Compound, Symmetry, System, Functional, Remark, Result
wurtzite ZnO with Na on 8.33% of the cation sites and B on 8.33% of the cation sites, -, "stress-free, one quasi-random Zn40Na4B4O48 cell, single domain", DFT (LDA), not checked against measurements, stiffness coefficient C11 175 GPa; stiffness coefficient C12 105 GPa; stiffness coefficient C13 98 GPa; stiffness coefficient C33 190 GPa; stiffness coefficient C44 36 GPa
amorphous oxide of In and Zn in the atomic ratio 1:3, -, "In atom (with a share of the trapped electrons; neighbours O at 2.11, 2.31, 2.34 and 2.34 Å; nearest metal Zn at 2.61 Å; 2.2 Å from the defect) at an O vacancy holding one H (charge -1; as H on metal; the missing O was bonded to 1 In and 3 Zn; nearest metals Zn at 1.9 Å, Zn at 2.1 Å, Zn at 2.1 Å, In at 2.2 Å and Zn at 3.1 Å)", DFT (r2SCAN), "such values missed their lab check, which had only other elements; a learned potential made the glass; it may ionize in a larger cell; metals trap two of the electrons, and in HSE06 such forms are almost never as stable as charge +1", ¹¹⁵In quadrupolar coupling constant C_Q -247 MHz; asymmetry parameter of the nuclear quadrupole interaction 0.35
monolayer WSe2, -, "etch step O3(g) → O (on 1 Se) + O2 (near the surface, with no covalent bond to it) (O3 breaking its O-O bond), 1.51 nm² cell", transition-state theory on HSE06-D3(BJ)//r2SCAN+rVV10, not checked against measurements; a spin crossing wasn't calculated, "log10 r (r in s⁻¹ per free site) from the gas phase at 1 Torr, 25 °C -9.8; log10 r (r in s⁻¹ per free site) from the gas phase at 1 Torr, 250 °C -4.3; log10 r (r in s⁻¹ per free site) from the gas phase at 1 Torr, 600 °C -1.1"
CH₃CH(CH₃)OH(ads) → CH₃CH(CH₃)O(ads) + H(ads) on Me-amd-precovered (2.5 nm⁻²) Rh(111), -, "1.57 nm² cell, Me-amd: N,N'-dimethylacetamidinate", harmonic transition-state theory on r2SCAN+rVV10//rev-vdW-DF2, "the same calculation in rev-vdW-DF2 missed its lab check on clean surfaces' barriers; any barrier to entering the layer is left out; the slab's lower magnetic state isn't used; may be too fast, as any rise to the separated fragments isn't counted", "log10 of the reactive sticking coefficient at 300 °C, neglecting site blocking by the layer -0.6"
bare (110) face of InP, -, "C atom (in C2H5; bonded to 2 H and C, and to In of the surface) of the adsorbed product of the step ZnEt2 → ZnEt* + Et*, coverage 0.68 per nm²", r2SCAN+rVV10, the product may have lower forms, length of the C–H bond 1.09 Å; internuclear distance of the carbon-carbon bond 1.52 Å; length of the C-In bond to the substrate 2.19 Å; vertical position with respect to the top non-H surface atom prior to adsorption 1.7 Å
"transfer of one hydrogen atom from SiH₃Cl* to the surface, leaving SiH₂Cl*, on NiSi(111) (Ni/Si-terminated, 1.7 preadsorbed CH₂CHCH₂/nm²)", -, 1.16 nm² cell, harmonic transition-state theory on RPBE//rev-vdW-DF2, "the barrier may be too low, as DFT didn't follow the whole path", "log10 of the reverse reaction rate per site in s⁻¹ at unit coverages and 300 °C 2.2; log10 of the reactive sticking coefficient at 300 °C, neglecting site blocking by the layer -5.4"
the gas-phase oxidative addition Mo(CO)5 + H2S → MoH(SH)(CO)5, -, -, ωB97X-D3(BJ), the path may end in a higher isomer of the product, "S···H separation in the product after cleavage of this bond 4.02 Å; S-H Mayer BO (cleaved bond, product) 0.02; Mo–S internuclear separation for the product's new bond 2.49 Å; product Mayer bond order for the newly created Mo–S bond 1.00; Mo–H internuclear separation for the product's new bond 1.71 Å; product Mayer bond order for the newly created Mo–H bond 0.70"
amorphous Al₂O₃/bixbyite In₂O₃(001) heterostructure containing a near-interface C_O center with extra H, -, 2.5 Å into the bixbyite In2O3 from interface 1, HISS, one site in one model; the passivant doesn't stay bonded at the defect; includes a wider rearrangement of the stack; an unsure charge correction; its depth differs with its charge; the same calculation in HSE06 missed its lab check, +7/+3 ionization level above the VBM of bixbyite In₂O₃ 3.02 eV
perovskite-type GdScO₃, -, "(111) film at +2% biaxial strain, space group P21/c", r2SCAN+rVV10, not checked against measurements; 4f levels left out, calculated energy band gap 5.07 eV
rhombohedral LaAlO3, R-3c, As on La's site, r2SCAN with HSE06 band edges, -, "E_ZPL (hole capture, initial charge -1) 3.97 eV; relaxation energy for hole capture in charge state -1 1.54 eV; mean phonon energy of the q → q + 1 hole-capture transition with q = -1 44 meV; lower bound on the electron–phonon coupling strength (Huang–Rhys S) for hole capture at defect charge -1 34.8; classical energy barrier for hole capture by multiphonon emission at charge -1 0.96 eV; 300 K emission peak width (FWHM) for capture of a VBM hole by the -1 charge state 0.74 eV"
pre-reactive complex in the gas-phase reaction of TaI₅ with (CH₃)₂NNH₂ forming Ta(CH₃N(CH₃)NH)I4 and HI, -, singlet, ωB97X-D3(BJ), -, interatomic distance R(Ta-I) for the bond cleaved during the reaction 2.68 Å; Mayer bond order of the Ta–I bond broken in the reaction 1.18; interatomic distance R(H-N) for the bond cleaved during the reaction 1.02 Å; Mayer bond order of the H–N bond broken in the reaction 0.95; Ta–N distance (bond formed in the reaction) 2.37 Å; MBO of the Ta–N bond that forms in the reaction 0.41
hydroxylated α-Al₂O₃(0001) (15.3 bridging OH/nm²), -, "band of the O-H stretch of weakly hydrogen-bonded OH bonded to two Al (the higher in wavenumber of 2 such; one mode per cell) at the reacting site before the step O-SiMe3* + ZnEt2 → O-ZnEt* + SiMe3Et (earlier: SiMe3(NMe2) binds at O-H and loses NMe2 as HNMe2), 1.4 nm² cell", rev-vdW-DF2, such values missed their lab check in r2SCAN+rVV10, harmonic wavenumber 3753 cm⁻¹
wurtzite aluminum nitride, "P6₃mc, No. 186", "defect pair of Ca substituting for Al and Ca substituting for Al (Ca_Al–Ca_Al), charge +1, spin 3/2, about C1 symmetry", hybrid DFT (HSE06), the ground state is unsure, total net spin on aluminum atoms -0.01 electrons; total net spin on calcium atoms 0.15 electrons; total net spin on nitrogen atoms 2.86 electrons
diamond (carbon), -, "defect pair of O at a substitutional site and Mg at a substitutional site (O_C–Mg_C), charge 0, spin 1, about Cs symmetry, nucleus: C with 4 C at 1.53 to 1.55 Å, 6.13 Å from the atom with the most spin, mean of 2 alike", hybrid DFT (HSE06), the ground state is unsure, A(¹³C) principal value (smallest in magnitude) 9.91 MHz; intermediate-magnitude principal value of the ¹³C hyperfine tensor 9.98 MHz; ¹³C hyperfine tensor eigenvalue with the largest absolute value 17.2 MHz; part of the ¹³C hyperfine constant a_iso due to core-electron spin polarization -2.31 MHz
amorphous SiBCN with 8 at.% H (Si₂₈B₂₄N₅₄C₈H₁₀ model), -, "reaction B-C + CH3OH → B-OCH3 + H-C of one molecule with one B-C bond, at one 1.55 Å bond picked as typical, with the attacked B bonded to 2 N and 1 C, and the leaving C to 2 B and 2 Si at angles of 99°, 111° and 118° to the bond", PBE0-D3(BJ) on r2SCAN+rVV10 geometries, not checked against measurements; the glass is a bond-switching model; this glass's gap and easiest reactions may be those of defects, energy of the pre-reaction complex relative to the gas-phase molecule and the bare glass -0.75 eV
an O vacancy near the interface of SiO2 on relaxed Si0.5Ge0.5(001), -, "0.0 Å into the amorphous SiO2 from interface 1, at a site bonded to 2 Si", TASK, one site in one model; one charge is only metastable; the same calculation in HSE06 missed its lab check, defect transition level (0/-1) above E_V of Si₀.₅Ge₀.₅ 3.55 eV; defect transition level (0/-2) above E_V of Si₀.₅Ge₀.₅ 2.40 eV; defect transition level (-1/-2) above E_V of Si₀.₅Ge₀.₅ 1.25 eV
one Ca atom on free-standing pristine monolayer GaS, -, -, HSE06+rVV10 on r2SCAN+rVV10 geometries, the same calculation in r2SCAN+rVV10 missed its lab check, "binding energy at the most stable site, relative to the free atom (positive = bound) 1.51 eV; energy at the penetration transition state, referenced to the free atom 0.94 eV"
reaction Pt(CH3)3(Cp)* + H* → Pt(CH3)3* + CpH* on Pt(111), -, -, r2SCAN+rVV10//rev-vdW-DF2, "the same calculation in rev-vdW-DF2 missed its lab check; only an estimate, as no saddle converged", E_act vs. separately adsorbed reactants 0.70 eV
tetragonal STO, "I4/mcm, No. 140", "Au substituting for Ti (Au_Ti), net spin 1 μB at charge -2 and 0 μB at charge -3", HISS, one charge is never the lowest (negative U); depends on the cell's size; may include a distortion of the host itself; such values missed their lab check, vertical photoionization energy for electron emission from charge state -3 2.95 eV; vertical photoluminescence energy for hole capture at charge -3 1.11 eV
"RhF₆(ads) → RhF₅(ads) + F(ads) on Si-terminated RhSi(011), MnP structure with axes b < a < c, at an H precoverage of 12.6 nm⁻²", -, 1.58 nm² cell, RPBE//rev-vdW-DF2, it may split as it lands, "forward barrier E_a,fwd, referenced to the adsorbed reactant 0.10 eV"
"Zr-doped MgZnO₂ (Pmc2₁), 12.5% Zr_Zn, 2.6×10²¹ cm⁻³", -, "ordered alloy, periodic array of neutral dopants, at the undoped r2SCAN lattice, no spin-orbit coupling", HSE06 on r2SCAN geometries, not checked against measurements; the host is distorted throughout the cell; one dopant per cell can't show mixed charge states, number of free charge carriers in the host bands per impurity atom 0.00
regular O site near the amorphous SiO₂/β-Ga₂O₃(-201) interface, -, "1.4 Å into the amorphous SiO2 from interface 1, total charge +1, reaction: among the atoms of O-H, a step that breaks Ga-O and O-H and forms O-H", HISS + transition-state theory with a kT/h prefactor, one path at one site in one model; a more direct path may be much lower; not checked against measurements, log10 of the zero-point-energy-corrected forward reaction frequency in Hz (s⁻¹) at 125 °C 6.1; log10 of the zero-point-energy-corrected forward reaction frequency in Hz (s⁻¹) at 400 °C 9.1
zinc blende ZnSe, "F-43m, No. 216", "defect pair of N substituting for Se and Cl substituting for Se (N_Se–Cl_Se), charge 0, atom: N with 4 Zn at 1.92 to 1.99 Å, part of the defect", DFT (r2SCAN), -, ground-state q_Bader(N) -1.44 e
the gas-phase ligand exchange WH2F4 + BH3 → WH3F3 + BH2F, -, -, ωB97M-V//ωB97X-D3(BJ), not checked against measurements, H(products) − H(reactants) at 298 K -68.3 kJ mol⁻¹; reaction Gibbs energy Δ_rG at 100 °C and 1 bar -78.9 kJ mol⁻¹; reaction Gibbs energy Δ_rG at 200 °C and 1 bar -81.6 kJ mol⁻¹; reaction Gibbs energy Δ_rG at 300 °C and 1 bar -84.3 kJ mol⁻¹; reaction Gibbs energy Δ_rG at 400 °C and 1 bar -86.9 kJ mol⁻¹